Calculated properties

- O5SeTi [Cc, monoclinic]: HSE06 hybrid DFT theoretical Eg (direct) 4.44 eV
- IrO6Pt2 [C2/m, monoclinic]: r2SCAN meta-GGA theoretical Eg (direct) 0.37 eV
- BiO2Tl [P2, monoclinic]: HSE06 hybrid DFT theoretical Eg (direct) 2.40 eV, mass per unit volume 8.69 g/cc, E_hull (compound itself excluded from the hull) 36 meV per atom
- CdO [P42/mnm, tetragonal]: HSE06 hybrid DFT theoretical Eg (direct) 1.10 eV, mass per unit volume 6.25 g/cc, E_hull (compound itself excluded from the hull) 35 meV per atom; vs experimental value: CdO (Fm-3m): smallest direct gap 2.29 eV (polycrystal, Burstein-shifted, degenerate n-type, 0.9-1.6e20 electrons per cm3, photocurrent quantum-yield spectra), density 8.15 g/cm³ (293 K, crystalline)
- AcClF4Pb [R3m, rhombohedral]: r²SCAN+rVV10 theoretical Eg (direct) 5.66 eV
- Bi2CdO6Zn [R3, rhombohedral]: HSE06 hybrid DFT theoretical Eg (direct) 1.83 eV
- CuGaP4Si2 [Pmn21, orthorhombic]: r2SCAN meta-GGA theoretical Eg (direct) 0.79 eV
- Cs2O11Pb2Si4 [C2, monoclinic]: r2SCAN meta-GGA theoretical Eg (direct) 3.87 eV